an O vacancy near the interface of amorphous HfO2 on monolayer WS2, 5.2 Å into the amorphous HfO2 from interface 1, at a site bonded to 4 Hf; TASK (remark: one site in one model; one charge is only metastable; includes a wider rearrangement of the stack; not converged with the cell's size; a lower structure may be missing; the same calculation in HSE06 missed its lab check); transition level above valence band of monolayer WS2 (+2/+1): 4.41 eV; transition level above valence band of monolayer WS2 (+2/0): 3.34 eV